Calculated properties

Compound, Case, Method, Remark, Mean H–La distance (defect H to 2 La neighbours) [Å], net spin magnetic moment [μ_B]
rhombohedral lanthanum aluminate, "magnesium–hydrogen defect pair (Mg_Al–H_i), charge state -2, C1 symmetry", DFT-r2SCAN, may depend on the cell's size and k-points, 2.000, 0